Simulation summary

Li4HgAs2 (space group R-3m) was studied in r2SCAN, where its in-plane electron effective mass m*ab equals 0.50 m0 and its me* along c equals 0.46 m0.

TlMgSbCl6 (space group P312) was studied in r²SCAN+rVV10, where its in-plane electron effective mass m*ab equals 1.3 m0 and its me* along c equals 0.92 m0.

Within r²SCAN+U, CoFeTa4O12 (space group Cmmm) is found to have a me* along c of 1.1 m0, an effective mass of electrons along the crystallographic b axis of 2.5 m0 and an electron effective mass along [100] of 6.9 m0.

GdPuBr6 (space group C2) was studied in r²SCAN+rVV10, where its effective mass of electrons along the crystallographic b axis equals 45 m0.

SrAs2O6 (space group P-31m) was studied in r2SCAN, where its in-plane electron effective mass m*ab equals 0.43 m0 and its me* along c equals 0.64 m0.

Within r²SCAN+rVV10, Tl2UCl5F (space group Cm) is found to have an effective mass of electrons along the crystallographic b axis of 13 m0, an electron effective mass me* at 2° from c of 16 m0 and an effective mass of electrons at an angle of 2° to the normal of the (100) plane of 35 m0.

SrNbO2N (space group P42/mcm) was studied in r2SCAN, where its in-plane electron effective mass m*ab equals 0.46 m0 and its me* along c equals 0.32 m0.

Within r²SCAN+rVV10, Cd2O(OH)2 (space group P-3m1) is found to have an in-plane electron effective mass m*ab of 0.23 m0 and a me* along c of 0.38 m0.